Calculated properties

compound & symmetry & system & theory & remark & result \\
\hline
orthorhombic PtCuRu2O8 & Immm & -1.5% biaxial strain in the (100) plane & hybrid DFT (HSE06) & - & lowest zone-center optical phonon frequency (negative if imaginary) -127.9 cm-1 \\
tetragonal SnCuCa & P4/nmm & - & SevenNet-l3i5 (machine-learned potential) & - & lowest zone-center optical phonon frequency (negative if imaginary) 25.90 cm-1 \\
tetragonal Au2TiHf & P4mm & -2.25% biaxial strain in the (001) plane & hybrid DFT (HSE06) & - & lowest zone-center optical phonon frequency (negative if imaginary) 105.0 cm-1 \\
trigonal ZnCd2Se3 & P3m1 & - & CHGNet 0.3.0 (machine-learned potential) & - & lowest zone-center optical phonon frequency (negative if imaginary) 13.91 cm-1 \\
tetragonal Pt3Mg2Ca & P4/mmm & on the lattice of CaMg2Au3 & hybrid DFT (HSE06) & - & lowest zone-center optical phonon frequency (negative if imaginary) 49.83 cm-1 \\
CaB2SiO6 & R-3 & +2% biaxial strain in the (11-20) plane & DFT (r2SCAN) & - & lowest zone-center optical phonon frequency (negative if imaginary) 175.8 cm-1; mean high-frequency relative permittivity 2.950; directionally averaged long-wavelength refractive index 1.717 \\
tetragonal Ga2LiRbS4 & I-4 & - & DFT (PBEsol) & - & lowest zone-center optical phonon frequency (negative if imaginary) 62.70 cm-1; mean high-frequency relative permittivity 4.983; directionally averaged long-wavelength refractive index 2.232; Δn (ne − no) -0.071 \\
cubic SnNiLuLi & F-43m & - & DFT (LDA) & - & lowest zone-center optical phonon frequency (negative if imaginary) 154.2 cm-1; Δn (ne − no) 0.000 \\
trigonal Ga3InN3As & P3m1 & on the lattice of InAl3N3As & PET-OMAD-S (machine-learned potential) & - & lowest zone-center optical phonon frequency (negative if imaginary) 53.16 cm-1 \\
tetragonal AgLi3Br4 & I-42m & - & SevenNet-0 (machine-learned potential) & - & lowest zone-center optical phonon frequency (negative if imaginary) 42.73 cm-1 \\
trigonal CdPt2B & P-3m1 & - & DFT (r2SCAN) & doubtful: it relaxed to a cell whose proportions differ from the given one's by over 8% & lowest zone-center optical phonon frequency (negative if imaginary) 79.14 cm-1 \\
monoclinic NbTiSe4 & P2/m & +2% biaxial strain in the (001) plane, other dimensions held & r2SCAN+D3(BJ) & - & lowest zone-center optical phonon frequency (negative if imaginary) 95.40 cm-1 \\